Calculated properties

Al on In's site with added F near the interface of amorphous HfO2 on amorphous In2O3 (6.7 Å into the amorphous In2O3 from interface 1) was studied in r²SCAN (remark: one site in one model; the glass itself may hold the carrier; includes a wider rearrangement of the stack; involves a charge at which the stack's own anions bond to each other; the same calculation in HSE06 missed its lab check), where its +1/-1 CTL referenced to the VBM of amorphous In2O3 equals 0.87 eV.